Calculated properties

InGaZnO<sub>4</sub> in the amorphous state, O atom (bonded to 2 In and 1 Zn; 3.81 Å from the defect) at interstitial H (charge +1; as a hydroxyl; nearest metals Ga at 2.4 Å, In at 2.5 Å, In at 2.7 Å, In at 2.9 Å and In at 3.0 Å) | r2SCAN (remark: such values missed their lab check; a learned potential made the glass) | electric quadrupole coupling constant C_Q of the O-17 nucleus: 5.04 MHz | quadrupolar asymmetry parameter η<sub>Q</sub>: 0.32